The F–H complex (F(S)–H(i)) in 2H-molybdenum disulfide (P63/mmc, hexagonal) (2H polytype, at the measured lattice, charge -1, Cs symmetry, atom: the defect's H, with 2 Mo and 1 F as neighbours) was studied in r²SCAN, where its largest eigenvalue of the on-site force-constant matrix (all other atoms held fixed) equals 5.58 eV/Å², its on-site IFC (intermediate axis, other atoms fixed) equals 4.55 eV/Å², its minimum principal value of the onsite force-constant tensor Φ_ii (all other atoms clamped) equals 2.75 eV/Å² and its decrease in harmonic zero-point energy on replacing hydrogen with deuterium equals 58 meV.
Within r²SCAN, N on the S site (N(S)) in 2H-tungsten disulfide (P63/mmc, hexagonal) (2H polytype, at the measured lattice, charge -1, C3v symmetry, atom: the defect's N, with 3 W as neighbours) is found to have a largest eigenvalue of the on-site force-constant matrix (all other atoms held fixed) of 17.4 eV/Å², an on-site IFC (intermediate axis, other atoms fixed) of 17.2 eV/Å² and a minimum principal value of the onsite force-constant tensor Φ_ii (all other atoms clamped) of 16.9 eV/Å².
The Mg–N complex (Mg(Ga)–N(P)) in zinc-blende gallium phosphide (charge -1, C3v symmetry, atom: the defect's Mg, with 1 N and 3 P as neighbours) was studied in r²SCAN, where its largest eigenvalue of the on-site force-constant matrix (all other atoms held fixed) equals 9.01 eV/Å², its on-site IFC (intermediate axis, other atoms fixed) equals 6.78 eV/Å² and its minimum principal value of the onsite force-constant tensor Φ_ii (all other atoms clamped) equals 6.75 eV/Å².
The S–Zn complex (S(N)–Zn(Ga)) in wurtzite gallium nitride (charge 0, Cs symmetry, atom: the defect's S, with 3 Ga and 1 Zn as neighbours) was studied in r²SCAN, where its largest eigenvalue of the on-site force-constant matrix (all other atoms held fixed) equals 17.8 eV/Å², its on-site IFC (intermediate axis, other atoms fixed) equals 17.4 eV/Å² and its minimum principal value of the onsite force-constant tensor Φ_ii (all other atoms clamped) equals 14.6 eV/Å².
Within r²SCAN, the Be–O complex (Be(Ga)–O(As)) in cubic gallium arsenide (charge 0, C3v symmetry, atom: the defect's O, with 3 Ga as neighbours) is found to have a largest eigenvalue of the on-site force-constant matrix (all other atoms held fixed) of 8.93 eV/Å², an on-site IFC (intermediate axis, other atoms fixed) of 8.92 eV/Å² and a minimum principal value of the onsite force-constant tensor Φ_ii (all other atoms clamped) of 3.81 eV/Å².
Mg on Zr's site in monoclinic ZrO2 (P21/c) (charge 0, C1 symmetry, atom: the defect's Mg, with 7 O as neighbours) was studied in r²SCAN, where its largest eigenvalue of the on-site force-constant matrix (all other atoms held fixed) equals 12.9 eV/Å², its on-site IFC (intermediate axis, other atoms fixed) equals 6.45 eV/Å² and its minimum principal value of the onsite force-constant tensor Φ_ii (all other atoms clamped) equals 5.93 eV/Å².
The Nb–H complex (Nb(Hf)–H(i)) in monoclinic hafnium oxide (P21/c, monoclinic) (charge -1, C1 symmetry, atom: the defect's H, with 1 Nb, 3 O and 1 Hf as neighbours) was studied in r²SCAN, where its largest eigenvalue of the on-site force-constant matrix (all other atoms held fixed) equals 11.4 eV/Å², its on-site IFC (intermediate axis, other atoms fixed) equals 5.52 eV/Å², its minimum principal value of the onsite force-constant tensor Φ_ii (all other atoms clamped) equals 3.13 eV/Å² and its decrease in harmonic zero-point energy on replacing hydrogen with deuterium equals 70 meV.
The Ga–O complex (Ga(Si)–O(C)) in 4H-silicon carbide (4H polytype, charge 0, C1 symmetry, atom: the defect's O, with 2 Si and 1 Ga as neighbours) was studied in r²SCAN, where its largest eigenvalue of the on-site force-constant matrix (all other atoms held fixed) equals 19.8 eV/Å², its on-site IFC (intermediate axis, other atoms fixed) equals 11.0 eV/Å² and its minimum principal value of the onsite force-constant tensor Φ_ii (all other atoms clamped) equals 5.05 eV/Å².